harmonic transition-state theory on RPBE//rev-vdW-DF2 run on reaction HCl* → Cl* + H* on Ru/Si-terminated CsCl-type RuSi(110) precovered with 8.2 Cl per nm², surface cell area 0.97 nm² (remark: the layer has a lower arrangement that the search missed; the surface itself rearranges; the layer rearranges into a higher form than its reference, and a lower one may exist; the search may have missed a lower arrangement of the layer) finished: log₁₀ of the reaction probability per gas-surface collision at 300 °C, without blocking by the layer = -12.5
HSE run on aluminum nitride, Zr_Al–Sc_Al complex, charge -1, spin 1, about Cs symmetry, nucleus: N with 2 Al at 1.80 Å, 1 Zr at 2.09 Å and 1 Sc at 2.12 Å, 2.09 Å from the atom with the most spin (remark: the sign means little, as η is near 1) finished: ¹⁴N nuclear quadrupole coupling constant = -0.67 MHz, quadrupolar asymmetry parameter ηQ = 0.95
HSE run on baddeleyite-type hafnia, W_Hf–Al_Hf complex, minimum-energy configuration at every charge state (remark: the supercell may bias an open shell's anisotropy; not checked against measurements) finished: hydrostatic strain-induced shift in formation energy for charge state q = 0 at ΔV/V = -1.5% = -184 meV, hydrostatic strain-induced shift in formation energy for charge state q = 0 at ΔV/V = +1.5% = 188 meV, formation enthalpy change of the defect in charge state 0 with -2% equibiaxial strain in the (001) plane = -632 meV, formation enthalpy change of the defect in charge state 0 with +2% equibiaxial strain in the (001) plane = 514 meV, ΔEf (q = 0) at -1% strain under uniaxial stress along [100] = -54 meV, ΔEf (q = 0) at +1% strain under uniaxial stress along [100] = 58 meV
r2SCAN+rVV10 run on GaN(0001) with Cl at three quarters of a monolayer relative to the top Ga layer, etch step *GaCl2 + *N + HF(g) + HF(g) → *GaCl2-F + *N-H + HF(g), where F is shared with Ga and Ga (HF splitting its H-F bond over GaCl2 and N, with a second HF as the proton's relay), 1.05 nm² surface cell (remark: not checked against measurements; a higher saddle may lie on the way; other bonds change too; the polar slab has an unscreened field; the product isn't quite the equation's; the saddle covers only a later part of the step; the saddle covers only part of the step) finished: reverse reaction barrier with an intermediate as the initial state = 0.78 eV
HSE run on zircon-type hafnium silicate, Va_O–C_O complex, lowest-energy structure on the migration pathway (remark: a rival form or path lies close; not checked against measurements) finished: trace of the relaxation volume tensor for q = -2, EF at the VBM = 5.3 Å3, ΔV_rel (q = -2, EF = EC) = -2.6 Å3
RPBE//r2SCAN+rVV10 run on (100) silicon with a 2×1 dimer reconstruction and every dimer atom singly H-terminated, etch step (*Si)2(*SiH)SiBr + Br2(g) → (*Si)2SiBr2 + *SiHBr (Br2 breaking the Si-Si dimer bond), 1.18 nm² surface cell (remark: r2SCAN+rVV10 missed its lab check on barriers; a lower path may exist; for an etchant aimed at that atom, though a free one may go elsewhere; the molecule's second half may instead land elsewhere or escape) finished: reverse barrier = 1.85 eV
HSE run on ordered Hf0.5Zr0.5O2 (space group Pc, no. 7), Ti_Hf–Al_Zr complex, ordered alloy, ground-state structure in each charge state (remark: the supercell may bias an open shell's anisotropy; a doubtful electronic state; its two charges lie on unlike sites or axes; it may have changed its form; not checked against measurements) finished: CTL (-1/-2) referenced to the valence band edge, cell volume changed hydrostatically by -1.5% = 4.039 eV
RPBE on rescaled PBEsol geometries run on rhodium metal (space group Fm-3m, no. 225), molybdenum as a solute on the (111) face, Mo dopant occupying a step-edge Rh lattice site, one dopant per 8.0 Å step length, non-reconstructed (332) vicinal slab, 12.3 Å terraces, close-packed B-step with a triangular microfacet finished: Mo site moment, m(Mo) = 0.0 μ_B
r²SCAN run on gallium arsenide, Zn_Ga–B_Ga complex, charge -1, atom: As with 1 B at 2.15 Å, 1 Zn at 2.47 Å and 2 Ga at 2.47 Å, 2.1 Å from the defect finished: ground-state partial charge on arsenic from Bader analysis = -0.54 e, change in As Bader charge relative to the perfect crystal = 0.13 e
HSE run on zinc-blende GaP (space group F-43m), Sb on Ga's site, charge -1, spin 1/2, about C3v symmetry, nucleus: P with 4 Ga at 2.36 to 2.37 Å, 6.65 Å from the atom with the most spin, mean of 3 alike (remark: the isotropic part lacks core polarization) finished: isotropic hfcc a(³¹P) = 30.5 MHz, ³¹P dipolar HFC A_dip (A∥ = A_iso + 2A_dip) = 2.21 MHz
r²SCAN run on palladium monosilicide (space group Pnma, no. 62), Va_Si–C_i complex (remark: another form may be the real one; only metastable, as the same atoms are lower as a pair) finished: relaxation volume in a 192-site supercell = 5.0 Å3, minimum interatomic distance between the defect atom and Si = 1.78 Å, distance from the C defect atom to the center of the vacant site = 1.93 Å, Q_Bader(C), defect atom = -1.89 e
ωB97M-V/SMD//B3LYP-D4 run on Si–Si bond cleavage by water in the Si cluster model Si(SiH3)(OH)2-SiH3 in the aqueous phase, neat H₂O, associative path, 6 added explicit H₂O (remark: this method missed its lab check) finished: ΔE_elec of the product complex vs. separated reactants = -151.2 kJ/mol
GGA-PBEsol run on layered hexagonal (held flat) Al0.75Sc0.25N with C on 4.17% of the anion sites and O on 4.17% of the anion sites, zero stress, one Al36Sc12C2N44O2 special quasirandom structure (SQS) (remark: not checked against measurements) finished: a = 3.392 Å, lattice constant c = 4.288 Å
GGA-PBEsol run on zircon-type ZrSiO4, Fe hopping between interstitial positions, path: the lowest for long-range travel along one line, charge +3 (remark: the supercell may bias an open shell's anisotropy; not checked against measurements) finished: lowest principal value of the migration dipole tensor, P_saddle − ⟨P_ground⟩ with the ground state averaged over its orientations (positive when it dilates the lattice) = -1.8 eV, ΔP2 (ΔP1 ≤ ΔP2 ≤ ΔP3), principal values of the saddle-point elastic dipole minus the orientation-averaged ground-state dipole, positive = expansive = 1.1 eV, largest principal value of the saddle-point elastic dipole tensor relative to the orientationally averaged ground-state dipole tensor (positive for lattice expansion) = 3.3 eV
r2SCAN+rVV10//rev-vdW-DF2 run on the reaction Ru(Me-amd)2(CO)2* → Ru(Me-amd)2(CO)* + CO* on Ru(0001) precovered with 3.8 NH per nm², 1.59 nm² cell, Me-amd: N,N'-dimethylacetamidinate (remark: the same calculation in rev-vdW-DF2 missed its lab check on clean surfaces' barriers; the clean surface was searched harder than the layer; it binds differently on the clean surface) finished: transition-state energy relative to that on the clean surface, both referenced to the gas phase = 1.09 eV
HSE run on monoclinic zirconium dioxide (space group P21/c, no. 14), Hf_Zr–Ga_Zr complex, charge 0, spin 1/2, about C1 symmetry, nucleus: Zr with 7 O at 2.03 to 2.28 Å, 2.28 Å from the atom with the most spin (remark: a lower, rearranged state exists; the isotropic part is numerically unsure by about 3 MHz; the isotropic part lacks core polarization) finished: ⁹¹Zr isotropic hyperfine coupling constant = 9.75 MHz
RPBE//r2SCAN+rVV10 run on (01-12) GaF3 at the fivefold site, reaction Ga(dmae)3* → Ga vacancy + Ga(dmae)3(g) (dmae = 2-dimethylaminoethoxide) at a top Ga atom (originally bonded to 5 F), 2.01 nm² surface cell (remark: not checked against measurements; a state may be metastable) finished: etch product desorption energy = 1.66 eV
HISS run on cadmium telluride, Ni_Cd, total magnetization (μB): 2 for q = 0, 1 for q = -1 (remark: such values missed their lab check) finished: photoluminescence linewidth at 0 K for recombination of a conduction-band electron with the defect in charge state 0 = 0.11 eV, full width at half maximum of the emission band at 0 K for hole capture at charge -1 = 0.11 eV
PBEsol on HSE06 geometries run on β-gallium(III) oxide, Pt_Ga, 0 charge state, spin-1/2, at the Ga site with 6 O neighbors at an average distance of 2.00 Å, near-C1 symmetry finished: N↑ − N↓ summed over all Ga atoms = 0.02 electrons, N↑ − N↓ summed over all O atoms = 0.41 electrons, N↑ − N↓ summed over all Pt atoms = 0.57 electrons
HSE06 on r2SCAN geometries run on amorphous In-Ga-Zn oxide (In:Ga:Zn = 2:3:1), O atom (bonded to 2 In, 1 Ga and 1 Zn; 3.36 Å from the defect) at an O vacancy (charge 0; the missing O was bonded to 1 In and 2 Ga; nearest metals Ga at 1.6 Å, In at 1.7 Å, Ga at 2.2 Å, Zn at 2.9 Å and In at 3.1 Å) (remark: such values missed their lab check; a learned potential made the glass; the sign means little, as η is near 1) finished: NQCC C_Q for ¹⁷O = 2.00 MHz
r2SCAN+rVV10 run on α-cristobalite SiO2(101) surface with 4.9 single silanol groups per nm², band of the O-H stretch of hydrogen-bonded OH bonded to Si (one mode per cell) at the reacting site after the step O-HfCl3* + MeNH2 → O-HfCl2(NHMe)* + HCl (earlier: HfCl4 binds at O-H and loses Cl as HCl), cell area 1.6 nm² (remark: the product may have lower forms) finished: mean length of the bonds involved in the stretch = 0.995 Å, interatomic force constant along the bond axis, from the Cartesian Hessian = 34.1 eV/Å², H···N hydrogen-bond length = 1.82 Å
optB86b-vdW run on 1L CdCl2 sliding on 1L ZrSe2 in parallel orientation from AbC-AbC to AbC-BcA stacking, stacking listed bottom to top, anions in uppercase, layers strained to a common in-plane lattice constant (remark: not checked against measurements) finished: lattice parameter a = 3.782 Å, change in the electrostatic potential step (top vacuum minus bottom vacuum) = -41.1 mV, 2D ferroelectric polarization (half the magnitude of the out-of-plane dipole change per area on switching) = 0.182 pC/m
HISS run on (V_O + 2H) defect near the interface of Al2O3 with the GaN(0001) substrate, depth 2.7 Å in a-Al2O3 from interface 1 with the Ga face (0001) of GaN (remark: one site in one model; includes a wider rearrangement of the stack; a lower structure may be missing; the passivant doesn't stay bonded at the defect; not checked against measurements) finished: binding energy relative to 2 free H atoms (positive if bound), Fermi level at the VBM of GaN = 6.66 eV
ωB97X-D3(BJ) run on protonolysis reaction SiHClF2(g) + HF(g) → SiHF3(g) + HCl(g) finished: reacting Si-Cl bond length in reactant 1 = 2.02 Å, Si-Cl Mayer BO (reacting bond, reactant 1) = 1.23, q_Hirshfeld(Si) in the first reactant = 0.52 e, length of the hydrogen–fluorine bond that reacts in the second reactant = 0.93 Å, H–F Mayer bond order in the second reactant (reacting bond) = 0.97